DFT results

Compound; Space group; Method; Remark; Result
BiRhNa; No. 129; r2SCAN; -; "V_zz at the Bi nucleus -17.3 ×10²¹ V/m²; η_Q(Bi) 0.00; Bi quadrupolar coupling magnitude 177 MHz; Bi NQR frequency ν_NQR (highest line) 29.4 MHz"
MnBaTl2Br6; No. 14; r2SCAN+U+rVV10; -; "maximum sphere-projected spin moment 4.56 μ_B; energy difference E_non-AM − E_AM between the most stable non-altermagnetic and altermagnetic orders -0.5 meV per magnetic atom"
MnCuTl2S4; No. 70; r2SCAN; -; enthalpy of formation -0.50 eV atom⁻¹
CoY2C4; No. 72; r2SCAN; -; theoretical band gap 0.00 eV
Pd7Mn; No. 65; r2SCAN; -; "μ_0M 0.64 T; P(E_F) -58 %"
PtRh5Sc6; No. 65; r2SCAN; -; "Sc-3d N(E_F) per eV per Sc atom 0.30; Rh-4d N(E_F) per eV per Rh atom 0.38; Pt-5d N(E_F) per eV per Pt atom 0.27"
YCa4S5; No. 139; r2SCAN; -; "elastic shear modulus 47.2 GPa; E-modulus 115 GPa; negative ratio of transverse to axial strain 0.22; ρ_calc 3.02 g/cm³; hydrostatic bulk modulus 68.3 GPa; universal anisotropy 0.44"
RuMnLaSi2; No. 119; r2SCAN; metallic, and in good metals electrons carry most of the heat; "bulk-to-shear modulus ratio 1.54; longitudinal sound velocity 5.84 km/s; S-wave velocity V_S 3.44 km/s; average speed of sound 3.82 km/s; θ_D 436 K; κ_ph,min 1.0 W/mK"